First-principles data

With r2SCAN, we obtain for Zn8TeSe7 (space group F-43m) (remark: signs depend on the cell's orientation) a Pockels tensor component r41 (electronic part) of 2.40 pm/V.